DFT results

PBEsol ΔSCF on r2SCAN+rVV10 geometries predicts that a C atom (bonded to O and Co, and to Ir of the surface; one of 2 alike) of intact adsorbed CoCp(CO)2 on Ir(111)-(2×2)-O (θ = 1/4, fcc sites) (0.98 nm⁻² coverage) (remark: not checked against measurements; at best metastable, as a reacted form is lower; a bond of the surface opens) has a core-level C 1s binding-energy shift (relative to C bonded to O and Co in gaseous CoCp(CO)2, after adding the adsorbate-free surface's work function) of -1.23 eV. r2SCAN gives Mn on a Ni site at the Σ7 (321)[-111] symmetric tilt grain boundary of CsCl-structured NiAl (substitutional at the most open Ni site, one solute per 0.92 nm²) (remark: not checked against measurements) a segregation energy from a substitutional site in bulk NiAl (negative if bound) of -0.56 eV. RPBE on r2SCAN geometries predicts that Bi in solid solution in intermetallic ScAl (space group Pm-3m) (chemical potentials bounded by the elemental phases or spontaneous vacancy formation, competing compounds not considered) (remark: the same calculation in r2SCAN missed its lab check; may not be converged with the cell's size; this route is in doubt) has an equilibrium activation energy of diffusion by Sc vacancies, from its most stable site (Sc-rich) of 3.83 eV and an equilibrium activation energy of diffusion by Sc vacancies, from its most stable site (Al-rich) of 1.24 eV. HSE06 predicts that the Vac_O–Ti_Hf complex in ferroelectric orthorhombic HfO2 (charge +1, spin 1/2, on the O site with 4 Hf at a mean 2.18 Å, about C1 symmetry, nucleus: Hf with 7 O at 2.09 to 2.24 Å, 3.69 Å from the atom with the most spin) (remark: hardly checked against measurements for such a metal; the electron may be partly the host's own; the isotropic part lacks core polarization) has a principal ¹⁷⁷Hf hyperfine value (smallest in size) of 6.84 MHz, a principal ¹⁷⁷Hf hyperfine value (middle in size) of 6.93 MHz and a principal ¹⁷⁷Hf hyperfine value (largest in size) of 8.01 MHz.